Calculated properties

According to DFT-r2SCAN, the Va_Ti⁰ defect (site 1 of 3) in Ti₃GeO₈ [P2, No. 3] (vs. pure elements, 24 atoms/cell) has a formation enthalpy of 16.02 eV.

According to DFT-r2SCAN, Ca₅Sr₃(112̄0) [R3̄m, No. 166] (t_film = 8.0 Å) has a work function of 2.72 eV.

At the DFT-HSE06 level, Al₂PtSr(112̄0) [R3̄m, No. 166] (t_film = 10.8 Å) shows a computed energy gap of 0.00 eV.

According to N12, SnCu₂Sc₂(100) [P4/mbm, No. 127] (t_film = 7.1 Å) (remark: doubtful) has a density of states within about 0.2 eV of the Fermi energy of 0.810 states/eV per atom.

At the SCAN+rVV10 level, the Va_S⁰ defect (site 1 of 3) in PtNbS₃Se [Pm, No. 6] (vs. pure elements, 24 atoms/cell) (remark: doubtful: it includes the strain energy of another functional's geometry) shows a formation enthalpy of 1.21 eV.

At the DFT-HSE06 level, TiSc₂B₆(101̄0) [P6/mmm, No. 191] (t_film = 9.3 Å) shows a computed energy gap of 0.00 eV.

According to DFT-PBEsol, VZnF₅ [C2/c, No. 15] has a max. atomic spin moment ms of 1.587 μ_B.

At the DFT-r2SCAN level, a (110) film of NiPt₂Y₃ (~12 Å slab cut parallel to {110} of the cubic parent structure, with Au occupying the outermost Pt sites) (remark: doubtful) shows a density of states within about 0.2 eV of the Fermi energy of 0.560 states/eV per atom.

At the AM05 level, the Ge_As defect (site 2 of 2) in Nb₄AsP₃ [Pm, No. 6] (1 in every 4 substituted) (remark: doubtful: it includes the strain energy of another functional's geometry) shows a substitution energy E_sub of 1.00 eV.

At the DFT-PBEsol level, PbRh₃ [Fmmm, No. 69] (remark: doubtful: it relaxed to a cell whose proportions differ from the given one's by over 8%) shows an elastic stiffness constant C33 of 298.6 GPa, an elastic stiffness constant C44 of 88.01 GPa, a Poisson's ratio (Voigt–Reuss–Hill average) of 0.344, an isotropic aggregate VP of 4.758 km s⁻¹, a transverse wave speed cT in a polycrystalline solid of 2.321 km s⁻¹ and a Debye temperature from elastic constants of 311.3 K.

According to DFT-HSE06, Rh substituting for Co (next to 12 Co) in Co7Al [Fm-3m] (1 in 28) has a density of states within about 0.4 eV of the Fermi energy of 0.329 states/eV per atom, a spin polarization near the Fermi level of -21.38 %, a net μ_spin per cell of 44.12 μ_B and a max. atomic spin moment ms of 1.767 μ_B.

At the DFT-HSE06 level, the Sn_Ge defect (site 3 of 6) in Ge₆Si₃C [Cm, No. 8] (1 in every 18 substituted) shows a density of states within about 0.4 eV of the Fermi energy of 0.041 states/eV per atom.

At the HISS level, Nb4MnFe3 [Im-3m] (remark: doubtful: it includes the strain energy of another functional's geometry) shows an energy of mixing ΔE_mix (reference states: NbMn and NbFe, both in space group Pm3̄m) of -46.23 meV atom⁻¹.

According to SCAN+rVV10, TiVN [P4/nmm] has a density of states within about 0.4 eV of the Fermi energy of 0.459 states/eV per atom.

According to N12-SX, NiCdF₄ [Cmmm, No. 65] has a max. atomic spin moment ms of 1.798 μ_B.

At the HSE06+D3(BJ) level, Sn₃TaS₄Se₄ [Pm, No. 6] (remark: doubtful: it includes the strain energy of another functional's geometry) shows a formation enthalpy of -0.61 eV/atom.

According to DFT-HSE06, HgGeO₃ [R3̄c, No. 167] has a lowest photon energy hν with α ≥ 10 μm⁻¹ of 4.118 eV, a reflectance (589 nm) of 13.89 %, an optical constant n at 589 nm of 2.188, a 589 nm extinction coefficient of 0.002, an optical constant n at 193 nm of 2.374 and a 193 nm extinction coefficient of 0.899.

According to r2SCAN+D3(BJ)-ATM, RuKO₃(010) [P2₁/c, No. 14] (t_film = 8.2 Å) has an electron affinity of 3.47 eV.

At the DFT-r2SCAN level, Sn₂Ag₂Ba(100) [I4/mmm, No. 139] (t_film = 9.6 Å) shows a mean nearest-neighbour distance of 2.927 angstrom, a film thickness measured between the outermost atomic centers of 7.828 angstrom and a minimum atomic pair distance r_min of 2.776 angstrom.

According to DFT-HSE06, the (110) surface of KNaZnO2 [C2/c] (9.7 Å film) has an electron affinity of 1.03 eV.

According to DFT-HSE06, the Va_Se⁰ defect (site 1 of 3) in Zn₇S₄Se₃ [Cm, No. 8] (28-atom supercell) has a computed maximum gap around the Fermi energy of 2.466 eV and a computed gap between the highest occupied and lowest unoccupied levels of 2.466 eV.

According to DFT-r2SCAN, Pd2InPb3 [Fmm2] has a volume of 22.8 A^3/atom.

According to r2SCAN+SOC, a neutral Y vacancy in SrYPt2P2 [P-3m1] (24-atom cell, from the pure elements) (remark: doubtful: it includes the strain energy of another functional's geometry) has a formation enthalpy of 5.40 eV.

According to DFT-r2SCAN, Al₂Pt₄Ru [I4mm, No. 107] has a computed energy gap of 0.00 eV.